Co2 Hf1 Ni1 Si5 [P3m1, no. 156], Ga$_{Si}$ (site 5 of 5), sublattice concentration 1/20
functional: r²SCAN
substitution energy: 0.26 eV

Al2 Ba3 Sn3 [P2$_1$/m, no. 11], neutral Sn$_{Al}$, 32-atom supercell, elemental reference states
functional: r²SCAN
formation enthalpy: 0.00 eV

Hf1 Ni1 Si3 [Cmmm, no. 65], (100) facet, d$_{slab}$ = 5.8 Å
functional: vdW-DF2
calculated bandgap energy: 0.00 eV

Ir4 Mg1 [I4/m, no. 87], (110) facet, d$_{slab}$ = 17.2 Å
functional: r²SCAN+rVV10
vacuum work function: 5.21 eV

Ba1 N1 O2 Ta1 [Imma, no. 74]
functional: GGA-PBEsol
calculated bandgap energy: 0.40 eV
measured: Ba1 N1 O2 Ta1 (perovskite, Pm-3m): optical gap = 1.9 eV (powder, 298 K, diffuse reflectance onset)

Al7 As2 In1 P6 [Cm, no. 8], neutral As$_{Al}$ (site 4 of 7), 32-atom supercell, elemental reference states
functional: HSE
formation enthalpy: 3.08 eV

C17 Ge1 K6 N18 Pt3 [Cm, no. 8]
functional: HSE
calculated max. energy gap near E$_F$: 4.198 eV
calculated gap between the highest occupied and lowest unoccupied levels: 4.198 eV

Hf3 Zn2 [P4/mmm, no. 123], (110) facet, d$_{slab}$ = 9.1 Å
functional: r²SCAN
vacuum work function: 4.28 eV

Al1 Ba2 Mg3 [R$\bar{3}$m, no. 166], neutral Ba$_{Mg}$, 24-site supercell
functional: r²SCAN
electronic density of states near the Fermi level (within about 0.4 eV): 0.741 states/eV per atom

ScRh6As4 [P-6m2], Si substituting for As (9-fold site), 1 in 12
functional: HSE
substitution energy: -1.10 eV

Au1 Ni1 Pd1 Sn2 [P3m1, no. 156]
functional: HISS
electronic density of states near the Fermi level (within about 0.2 eV): 0.257 states/eV per atom

Hf2 Se6 Ta1 [C2/m, no. 12]
functional: LDA
remark: doubtful: it includes the strain energy of another functional's geometry
formation energy: -1.11 eV per atom

SrAg5In [I-4m2]
functional: HSE
remark: doubtful: it includes the strain energy of another functional's geometry
formation energy: -0.20 eV per atom

N6 Zn1 [P1, no. 1], In$_{Zn}$, sublattice concentration 1/4
functional: DD-r²SCANH
remark: doubtful
calculated max. energy gap near E$_F$: 3.011 eV

Br4 In1 O1 Ta1 [C2, no. 5], two-dimensional crystal, 4 layers thick
functional: HSE
ionization energy: 6.52 eV

Hf1 N2 O1 Zr1 [I4mm, no. 107]
functional: TM
calculated bandgap energy: 1.86 eV

In1 Sn1 Zr2 [P4/mmm, no. 123], neutral Sn$_{In}$, 32-atom supercell, elemental reference states
functional: GGA-PBEsol
formation enthalpy: -0.16 eV

Co2 Ni1 Pd3 [Cm, no. 8], Ga$_{Ni}$, sublattice concentration 1/6
functional: GGA-PBEsol
substitution energy: -1.29 eV

IrCuZnGa [I-4m2], (100) surface, 9.5 Å film
functional: r²SCAN+SOC
electronic density of states near the Fermi level (within about 0.2 eV): 0.332 states/eV per atom

Co3 Ir1 Ni1 [R3m, no. 160]
functional: r²SCAN
isotropic aggregate V$_S$: 3.159 km/s
elastic Debye temperature θ$_D$: 461.0 K

Bi6 Ga5 In1 [C2/m, no. 12]
functional: MACE-MPA-0 (machine-learned potential)
Γ-point frequency of the computational cell's topmost phonon branch: 86.42 cm^-1

Ag4 Cu1 [P4/nmm, no. 129]
functional: HSE
calculated bandgap energy: 0.00 eV

Sn2 Sr1 Te3 [Immm, no. 71]
functional: MACE-MPA-0 (machine-learned potential)
remark: without LO-TO splitting
ω$_{max}$(Γ): 133 cm^-1

Au3 Sb2 [Pbam, no. 55], (010) facet, d$_{slab}$ = 8.4 Å
functional: r²SCAN
surface energy per unit area: 0.44 J/m^2

Ba1 Ni1 O8 Se2 [R$\bar{3}$, no. 148], neutral Vac$_{O}$ (4-fold site), 36-site supercell
functional: SOGGA11
remark: doubtful
calculated max. energy gap near E$_F$: 1.234 eV

Bi4 Sb1 Y5 [Immm, no. 71]
functional: vdW-DF-C09
remark: doubtful: it includes the strain energy of another functional's geometry
formation energy: -1.04 eV per atom

In2SiS2Se [P-1], sheet, 1 layer
functional: r²SCAN+rVV10
formation energy: -0.47 eV per atom

CaTiGe2O7 [C2], P substituting for O (site 2 of 4), 1 in 21
functional: r²SCAN+D3(BJ)-ATM
net spin magnetization integrated over the cell: 1 Bohr magnetons
maximum local spin moment: 0.383 Bohr magnetons

LiNbO3-type ZnTiO3 [R3c], Mn substituting for Ti, 1 in 8
functional: r²SCAN+rVV10
net spin magnetization integrated over the cell: 3 Bohr magnetons
maximum local spin moment: 2.601 Bohr magnetons

Al2 Co1 Mn1 Rh2 Ti2 [P$\bar{4}$m2, no. 115], Ni$_{Co}$, sublattice concentration 1/4
functional: r²SCAN
remark: doubtful: the average over energy may be far from the value at the Fermi level itself, and can even change the other way
electronic density of states near the Fermi level (within about 0.4 eV): 0.396 states/eV per atom

Cd3O2Cl2 [P21/c], (010) surface, 10.1 Å film
functional: GGA-PBEsol
ionization energy: 6.21 eV

MgZn4Se4Te [Imm2], (010) surface, 8.2 Å film
functional: HSEsol
ionization energy: 6.05 eV